Simulation summary

| Formula | Symmetry | Method | Result |
|---|---|---|---|
| Fe₃Co₃Pd₂Ni₄ | Cm, monoclinic | EAM (force field) | volume 11.9 Å³/atom |
| ErCoAuB2 | I-4m2 | MACE-MPA-0 (machine-learned potential) | volume 12.6 Å³/atom |
| ErNbC₂ | R3̄m, rhombohedral | r²SCAN | electronic density of states at the Fermi level N(EF) 1.438 states/eV per atom; avg. Fermi velocity vF 1.024 10⁵ m/s; spin polarization near the Fermi level -90.21 %; largest local magnetic moment (spin contribution) 2.948 μ_B |
| MgFeF₄ | Cmmm, orthorhombic | GGA-PBE | volume 12.2 Å³/atom |